| formula | space group | case | observed | theory | remark | EA [eV] |
|---|---|---|---|---|---|---|
| chalcopyrite zinc germanium phosphide | - | (110) face, 5.8 Å film | ZnGeP2 (I-42d): electron affinity = 3.5 eV | HSE06@PBE | - | 4.97 |
| α-quartz silica | - | (0001) face, 5.5 Å film | SiO2 (phase not stated): electron affinity = 0.9 eV | DFT (PBEsol) | - | 4.91 |
| SrLi4CTe | R3m | (11-20) surface, 10.6 Å film | - | DFT-LDA | doubtful: the cells may differ in a second way, such as a distortion that only some of them made, so their differences needn't come from the stated change | 2.19 |
| PdCs2I2F4 | C2/m | (100) face, 4.4 Å film | - | DFT (PBE) | - | 4.51 |
| SnSiO4 | Cmmm | (010) face, 13.0 Å film | - | HSE06@PBE | - | 5.57 |
| GeSiO4 | P2_1/c | (010) face, 10.9 Å film | - | DFT (PBE) | - | 5.55 |
| reidite (ZrSiO4) | I41/a | (101) surface, 12.9 Å film | - | optB86b-vdW | - | 2.50 |
| In2TeSe | R3m | freestanding sheet, 2 layers | - | HSE06@PBE | doubtful | 4.03 |
| Sc2F3Br3 | - | tellurium at the bromine position in a sheet, 1 in 12 | - | WC | doubtful | 4.78 |
| SnHfO4 | P2_1/c | (010) face, 9.6 Å film | - | DFT (PBE) | - | 5.33 |
| TlBaSiH | P3m1 | (11-20) face, 6.8 Å film | - | DFT-LDA | - | 3.87 |
| SrBiS2F | P4/nmm | sheet, 2 layers | - | r2SCAN+D3(BJ) | - | 4.36 |